{"formula": "Y5N4", "sg": "R-3m", "xc": "HSE06+D3(BJ)", "formation energy [eV atom⁻¹]": -1.8}
{"formula": "MnNiO₂", "sg": "Cmmm, #65", "case": "at 8 GPa", "xc": "GGA-PBEsol", "volume [Å^3/atom]": 9}
{"formula": "ZnTiPt₆", "sg": "P4/mmm, #123", "xc": "r2SCAN meta-GGA", "basal-plane ρe-ph at 300 K [μΩ cm]": 19.00, "phonon contribution to the c-axis resistivity at 300 K [μΩ cm]": 21.50, "λe-ph": 0.341, "average distance an electron travels between collisions at 300 K [nm]": 6.638}
{"formula": "TiW", "sg": "Imma, #74", "case": "on the lattice of TiV", "xc": "r2SCAN meta-GGA", "mean nearest-neighbour (NN) spacing [Å]": 2.641, "mean bond length between the W site and its 2 nearest neighbours [Å]": 2.582}